Computed values

With r²SCAN, we obtain for a (010) slab of monoclinic Fe2PtNi4 (Cm) (6.4 Å film) an average DOS within approximately ±0.2 eV of the Fermi level of 0.768 states/eV per atom, a spin polarisation of the electronic states near the Fermi level of -62.83 % and a largest on-site spin moment of 3.333 μ_B.
Calculations on the (11-20) surface of Sc4Ag2ZnGa (R-3m) (11.8 Å film) with LDA (remark: doubtful: it includes the strain energy of another functional's geometry) yield a specific surface energy of 1.4 J/m2.
Calculations on tetragonal RhSn2 (I4/mcm) with HSE06 yield an average DOS within approximately ±0.4 eV of the Fermi level of 0.299 states/eV per atom.
Calculations on a (001) slab of α-rubidium telluride (10.9 Å film) with r²SCAN yield a specific surface energy of 0.2 J/m2.
With OFR2, we obtain for Sn incorporated on the Si sublattice in trigonal Ti8Si2C3N3 (P-3m1) (16.7% Sn) an average DOS within approximately ±0.4 eV of the Fermi level of 0.339 states/eV per atom.
With r2SCAN+D3(BJ)-ATM, we obtain for ZrSnS3Se (Pmn21) an average electron effective mass of 0.50 m0.
Calculations on a (11-20) slab of trigonal ScCuSe2 (P3m1) (7.8 Å film) with r2SCAN+SOC yield an electron affinity (EA) of 3.7 eV.
With AM05, we obtain for neutral antisite Te on the S sublattice in a sheet of Hf3S3Se2Te (36-atom cell) a theoretical width of the largest electronic gap close to EF of 0.483 eV and a theoretical energy gap between occupied and unoccupied states of 0.483 eV.
Calculations on Zr2ZnPd8Ag (I4mm) (far pair) with r²SCAN yield an average DOS within approximately ±0.4 eV of the Fermi level of 0.198 states/eV per atom.
Calculations on an ultrathin sheet of monoclinic NpSeO5 (P2_1/m) (1 layer) with TM yield a largest on-site spin moment of 1.097 μ_B.
With PET-OMAD-S (machine-learned potential), we obtain for a neutral In vacancy (6-fold site) in Pd2CuIn4 (R-3m) (28-atom cell, from the pure elements) a formation energy of 2.1 eV.
With TM, we obtain for a neutral Sb vacancy defect in trigonal Bi2SbSe3 (P-3m1) (36-atom cell, from the pure elements) (remark: doubtful: it includes the strain energy of another functional's geometry) a formation energy of 1.9 eV.
With LDA, we obtain for Cd incorporated on the Al sublattice (12-fold site) in orthorhombic IrCuAl2 (Cmme) (1 in 24) an average DOS within approximately ±0.4 eV of the Fermi level of 0.064 states/eV per atom.
With GGA-PBEsol, we obtain for a (100) slab of tetragonal MgLa2SiO6 (I4/m) (8.0 Å film) an electron affinity (EA) of 2.4 eV.
Calculations on monoclinic CoPt3Cu3Ni (C2) with r²SCAN yield a total magnetic moment per atom of 0.4 Bohr magnetons per atom.
With r2SCAN+SOC, we obtain for a (010) slab of orthorhombic Ru3CuAl8 (Immm) (4.2 Å film) a theoretical energy band gap of 0.0 eV.